First-principles data

formula	symmetry	case	method	remark	adsorption energy per H atom relative to ½ H₂ (negative = bound, no ZPE) [eV]
ruthenium aluminide (RuAl)	Pm-3m, no. 221	free-standing 0.78 nm thick (111) film, thickness 9 atomic layers, two Al-terminated surfaces, plus an ordered top-side H adlayer, areal density 6.5 at./nm²	r²SCAN	not checked against measurements	-0.93
molybdenum disilicide (MoSi₂)	I4/mmm, no. 139	free-standing 1.81 nm thick (110) film, slab of 8 atomic layers, ordered H adlayer (5.6 atoms/nm²) on the top surface	r²SCAN	not checked against measurements	-0.26